Computed values

1. amorphous oxide with a metal composition of In:Ga:Zn = 2:3:1, O atom (bonded to 1 In and 2 Ga; 2.88 Å from the defect) at an O vacancy holding one H (charge -1; as H on metal; the missing O was bonded to 1 In, 1 Ga and 1 Zn; nearest metals In at 1.8 Å, Zn at 2.1 Å, Ga at 2.3 Å, In at 3.2 Å and In at 3.3 Å): r²SCAN (remark: such values missed their lab check; a learned potential made the glass; it may ionize in a larger cell; metals trap two of the electrons, and in HSE06 such forms are almost never as stable as charge +1; includes a lasting rearrangement of the glass) ¹⁷O quadrupolar coupling constant C_Q 3.68 MHz, electric field gradient asymmetry parameter 0.34
2. amorphous In-Ga-Zn oxide (In:Ga:Zn = 1:4:1), O atom (bonded to 2 Ga and 1 Zn at 1.88 to 1.90 Å), defect-free, quenched sample 5: r²SCAN with semicore states (remark: such values missed their lab check; a learned potential made the glass) ¹⁷O quadrupolar coupling constant C_Q 3.76 MHz
3. amorphous In2O3, O atom (bonded to 4 In; 2.43 Å from the defect) at an O vacancy holding two H (charge 0; as two H on metals; the missing O was bonded to 4 In; nearest metals In at 2.0 Å, In at 2.2 Å, In at 2.3 Å, In at 2.4 Å and In at 3.3 Å): HSE06 on r²SCAN geometries (remark: such values missed their lab check; a learned potential made the glass; the sign means little, as η is near 1) ¹⁷O quadrupolar coupling constant C_Q -1.23 MHz
4. amorphous In-Zn-O with In:Zn = 2:1, O atom (bonded to 2 In and 2 Zn; 3.70 Å from the defect) at interstitial H (charge +1; as a hydroxyl; nearest metals Zn at 2.4 Å, Zn at 2.5 Å, In at 2.6 Å, Zn at 2.6 Å and Zn at 3.0 Å): LAK on r²SCAN geometries (remark: such values missed their lab check; a learned potential made the glass) ¹⁷O quadrupolar coupling constant C_Q -2.54 MHz